Simulation summary

With r2SCAN+rVV10, we obtain for tetragonal La$_2$MgCoBi in P4/mmm, #123 an enthalpy of formation of -0.48 eV per atom.
Calculations on orthorhombic YbMgGe in Pnma, #62 with DFT-r2SCAN yield an enthalpy of formation of -0.66 eV per atom.